| compound | space group | functional | result |
|---|---|---|---|
| B4 Fe1 Re3 | P6̄m2, no. 187 | r2SCAN | net magnetic moment μ 0.00 μ_B/atom |
| Bi1 F3 Sc2 | P4/nmm, no. 129 | r²SCAN+rVV10 | calculated E_gap 0.00 eV |
| O3 Sr5 | I4/mmm, no. 139 | r2SCAN | mean atomic volume 24.3 Å³ per atom |
| Co1 Ir1 Ti4 | P4₂/mmc, no. 131 | r2SCAN | theoretical density 8.27 g/cm³; ΔE vs. competing phases 127 meV/atom; crystal binding energy relative to isolated atoms 5.52 eV/atom; DOS at EF 0.85 per eV per atom |